Computed values

Al4NAs2Bi in I-4, no. 82
functional: MS-PBEl
N(E) within ~0.2 eV of E_F: 0.084 states/eV per atom

ZrTiVS6 in P3m1, no. 156
functional: HSE06+D3(BJ)
N(E) within ~0.2 eV of E_F: 0.026 states/eV per atom
spin polarization around the Fermi energy: 48.25 %
maximum atom-resolved spin moment: 1.156 μ_B

delafossite PdCoO2, -1.6% biaxial strain in the (10-10) plane
functional: r2SCAN+SOC
N(E) within ~0.2 eV of E_F: 0.113 states/eV per atom
elastic strain energy: 8.339 meV/atom
⟨σ_∥⟩ (tension positive): -8.483 GPa

La2LiZnSi2 in P-6m2, no. 187
functional: AM05
N(E) within ~0.2 eV of E_F: 0.630 states/eV per atom

TaAlPt3 in Cmcm
functional: r2SCAN+SOC
N(E) within ~0.2 eV of E_F: 0.318 states/eV per atom

BaSrCuAs2 in Cmc21, no. 36, +3% shear strain between [001] and [010]
functional: HSE06
remark: doubtful: this method may have relaxed the cell to another structure than the given one
N(E) within ~0.2 eV of E_F: 0.509 states/eV per atom
elastic strain energy: 1.338 meV/atom
σ_shear: 0.484 GPa

SrCuPtSn2 in I-4m2, no. 119
functional: HSE06
N(E) within ~0.2 eV of E_F: 0.385 states/eV per atom

TiNi2 in Fd-3m, +0.8% uniaxial strain along [001]
functional: r²SCAN
N(E) within ~0.2 eV of E_F: 1.173 states/eV per atom
elastic strain energy: 0.547 meV/atom
uniaxial normal stress (compression negative): 1.769 GPa